compound; system; functional; remark; layer-projected DOS at the Fermi energy, cation layer 1 [per eV per cation]; layer-projected DOS at the Fermi energy, cation layer 2 [per eV per cation]; layer-projected DOS at the Fermi energy, cation layer 3 [per eV per cation]; layer-projected DOS at the Fermi energy, cation layer 4 [per eV per cation]; layer-projected DOS at the Fermi energy, cation layer 5 [per eV per cation]; layer-projected DOS at the Fermi energy, cation layer 6 [per eV per cation]
a shorted capacitor of wurtzite Al0.67Sc0.33N (0001) between Ti-ended TiN(111) electrodes; 8 cation planes thick, ordered alloy with zigzag chains of the rarer cation, rock-salt TiN strained to fit the film, abrupt single-domain model, with Al in place of all the outermost cations at its top interface, polarized away from the top interface, planes counted from the interface that the polarization points away from; r²SCAN+rVV10; "not checked against measurements; the electrode is strained by up to 5.6%"; 0.025; 0.0080; 0.00061; 9.2e-05; 0.00020; 0.0011
a shorted capacitor of wurtzite Al0.75Y0.25N (0001) between Ta-ended TaC(111) electrodes; 8 cation planes thick, ordered alloy with zigzag chains of the rarer cation, rock-salt TaC strained to fit the film, abrupt single-domain model, planes counted from the interface that the polarization points away from; r²SCAN+rVV10; "not checked against measurements; the electrode is strained by up to 6.2%"; 0.072; 0.0053; 0.00087; 0.00010; 0.00017; 0.0013
shorted capacitor of polar (Pca21) Hf0.5Zr0.5O2 (001) on Ti-ended TiN(111) and under Ir(111); 8 cation planes thick, ordered alloy, rock-salt TiN and fcc Ir strained to fit the film, abrupt single-domain model, polarization counted from cubic fluorite, polarized toward the top interface, planes counted from the interface that the polarization points away from; r²SCAN+rVV10; "not checked against measurements; the top electrode is strained by up to 6.9%"; 0.15; 0.0056; 0.00047; 4e-05; 2.8e-05; 0.00041
short-circuited Ru(0001)/HfO2(111)/Ru(0001) capacitor with a polar Pca2_1 film; 6 cation planes thick, hcp Ru strained to fit the film, abrupt single-domain model, polarization counted from cubic fluorite, polarized from bottom to top, with one O vacancy just under cation plane 6 from the bottom (by its place in the cubic fluorite), on a site that is threefold in the bulk, one per 45 Å², neutral cell, planes counted from the interface that the polarization points away from; r²SCAN+rVV10; not checked against measurements; 0.11; 0.0058; 0.00033; 0.00078; 0.013; 0.18